Simulation summary

crystal, method, remark, result
Se74Ge21In5 glass, r2SCAN with HSE06's shift, "a learned potential made the glass; this method failed a lab check: Tauc gap, between like materials", calculated Tauc gap 1.649 eV
amorphous Ge12Sb11Te72Se5, r2SCAN with HSE06's shift, "a learned potential made the glass; this method failed a lab check: Tauc gap, between like materials", calculated Tauc gap 0.552 eV
SiO2-Al2O3-TiO2-B2O3 glass (molar ratio 74.2:7.9:13.5:4.5), r2SCAN with HSE06's shift, a learned potential made the glass, calculated Tauc gap 4.681 eV; refractive index at 633 nm 1.589
SiO2-P2O5-K2O glass (molar ratio 80.2:16.8:3), r2SCAN with HSE06's shift, a learned potential made the glass, calculated Tauc gap 7.585 eV; refractive index at 633 nm 1.477